DFT results

* the reaction CHNH2* → NH2* + CH* on Si-terminated HfSi(210) (axes b < c < a): rev-vdW-DF2 length of the breaking C-N bond in the transition state 2.16 Å, imaginary frequency of the transition state (magnitude, rigid slab) 340 cm⁻¹, net adsorbate charge at the transition state from Bader analysis -1.48 e, ZPE(TS) − ZPE(reactant state) -0.11 eV
* amorphous-phase SiO<sub>2</sub>, one H2O molecule, single-cell bottleneck, center-to-nearest-atom distance 2.11 Å in the pristine glass, closest approach 1.79 Å between H and O: r2SCAN+rVV10 (remark: this method missed its lab check on average over such films; a learned potential made the glass) energy barrier for permeation from the gas phase to the highest saddle point on the most favourable path through the glass 0.13 eV, migration energy E<sub>m</sub> (deepest site to the peak of the lowest-barrier path across the glass) 0.63 eV, ΔE<sub>ZPE</sub> for the barrier to permeation 0.10 eV
* amorphous InGaZnO<sub>4</sub> cooled from the melt at 270 K/ps, O atom (bonded to 1 In and 3 Zn; 2.86 Å from the defect) at interstitial H (charge -1; as a hydroxyl; nearest metals Ga at 2.3 Å, Ga at 2.3 Å, Zn at 2.4 Å, Zn at 2.5 Å and In at 3.2 Å): LAK on r2SCAN geometries (remark: such values missed their lab check; a learned potential made the glass; metals trap two of the electrons, and in HSE06 such forms are almost never as stable as charge +1; includes a lasting rearrangement of the glass) ¹⁷O QCC (C_Q) 2.53 MHz
* single Ru interstitial in a-C:H with 36% H content, charge state -1, E<sub>F</sub> at midgap, averaged over the lowest-energy site of each cell: r2SCAN+rVV10 on r2SCAN geometries (remark: not checked against measurements; the glass is a bond-switching model; the glass settled further in some cells) solution energy referenced to bulk Ru 3.36 eV, E<sub>sol</sub> (ref. free Ru atom) -3.31 eV